DFT results

- intermetallic AgIn in P3m1, [0001] axis strained by +1.6%, remaining dimensions unchanged: r²SCAN mean Fermi velocity 9.799 10⁵ m/s, energy relative to the unstrained cell 1.912 meV/atom, uniaxial stress, positive in tension 1.495 GPa
- Co2P (dicobalt phosphide) in Fm-3m, fixed Ir2P cell: GGA-PBE mean Fermi velocity 3.280 10⁵ m/s, largest spin moment on one atom 0.000 μB
- intermetallic MnFeNi in Imm2, (001) in-plane biaxial strain of +2.4%: TPSS (remark: doubtful) mean Fermi velocity 2.214 10⁵ m/s
- intermetallic In2AuBi in F-43m, fixed Li2AuBi cell: GGA-PBE (remark: doubtful) mean Fermi velocity 7.801 10⁵ m/s